Calculated properties

formula  symmetry  method  E_f [eV per atom]
Ag₂InF₆  P4₂/mnm  r²SCAN  -1.93
In₃VO₇  Cmcm  r²SCAN  -2.02